Calculated properties

a free-standing (111) film of 5 cation layers cut from cubic (Fm-3m) HfO2, with 1 HF taken up on each face per 44 Å² cell | r2SCAN on r2SCAN+rVV10 geometries (remark: not checked against measurements; the film left that phase as it relaxed, and what it became depends on the search) | surface excess energy per unit area relative to the parent crystal and gaseous HF at 0 K, averaged over both sides: 0.114 J m⁻² | total energy referenced to the bulk monoclinic (P21/c) crystal and isolated HF molecules at T = 0 K: 264.7 meV per cation